First-principles data

1. La7Cu16ZrO32 (P1, triclinic): r2SCANh (remark: the magnetic order is undecided) net magnetization 0.1 μ_B/atom
2. CaGaF5 (C2/c, monoclinic): r2SCAN net magnetization 0.0 μ_B/atom